First-principles data

Task: estimate the MACE-MPA-0 (machine-learned potential) result for SnZn8Ge3O16 [Cm, no. 8].
Answer: ΔH_f -1.61 eV atom⁻¹

Q: What does HSE06 give for Ag2CaSe4 [I41/a, no. 88] (remark: doubtful: it includes the strain energy of another functional's geometry)?
A: The ΔH_f is -0.50 eV atom⁻¹.

Task: estimate the PBEsol result for ZrNb2C3 [Immm, no. 71].
Answer: ΔH_f -0.74 eV atom⁻¹

Q: What does LDA give for Pd2Ge [P4/nmm]?
A: The ΔH_f is -0.52 eV atom⁻¹.

Task: estimate the rSCAN result for BaAgZnAs2 [I-4m2].
Answer: ΔH_f -0.62 eV atom⁻¹

Q: What does rev-vdW-DF2 give for InLiSeS [I212121, no. 24]?
A: The ΔH_f is -0.96 eV atom⁻¹.

Q: What does PET-OMat-S (machine-learned potential) give for MgY3N [Pmmm]?
A: The ΔH_f is -0.70 eV atom⁻¹.

Task: estimate the LDA result for FeCu2Al4 [I4/mmm] (remark: doubtful: it includes the strain energy of another functional's geometry).
Answer: ΔH_f -0.27 eV atom⁻¹